We ran r2SCAN meta-GGA on Y₃ScO₆ in Ia3̄, no. 206 and found that its mass-specific heat capacity at 300 K is 0.495 J/(g K).

We ran r2SCAN+U and HSE06 on Sr3Fe2TeO9 in P-3c1 and found that its strongest IR peak position is 637 cm^-1, its IR intensity of the most intense mode is 2713 km/mol, its sum of IR intensities is 13309 km/mol and its highest polar LO phonon frequency is 767 cm^-1.